Simulation summary

hydrogenated amorphous silicon carbonitride (SiCN:H) with 39% H (modelled as Si36N22C28H54), reaction Si-CH3 + HF → Si-F + CH4 of one molecule with one Si-CH3 bond, at one 1.87 Å bond picked as typical, with the attacked Si bonded to 2 N and 2 C, and the leaving C to 3 H and 1 Si at angles of 107°, 111° and 115° to the bond
functional: rev-vdW-DF2 on r2SCAN+rVV10 geometries
remark: the same calculation in r2SCAN+rVV10 missed its lab check on reaction energies; the glass is a bond-switching model
reaction energy (from the free gas and the empty glass, with the by-product removed to the gas, negative if favourable): -1.58 eV

bare Ir(111) surface, C atom (in C9H15Pt; bonded to 3 H and Pt; C-Pt 2.04 Å; one of 2 alike) of the adsorbed product of the step Pt(MeCp)Me3 → C9H15Pt* + H* (Pt(MeCp)Me3 dissociates at a C-H bond of the ring's methyl), coverage 0.98 per nm²
functional: r2SCAN ΔSCF on r2SCAN+rVV10 geometries
remark: its lab check passed, but had no case like this; the product may have lower forms; a charge-transfer final state, so the main line may lie higher
core-level C 1s binding energy (from the Fermi level, calibrated to one measured line): 284.21 eV